Calculated properties

PBEsol gives orthorhombic BiLi2SbS4 (Pmma) (at a pressure of 1 GPa) an average volume per atom of 20.4 Å^3/atom.

PET-OMat-S (machine-learned potential) gives Ni4GeSi3 (Pm) an average volume per atom of 12.5 Å^3/atom.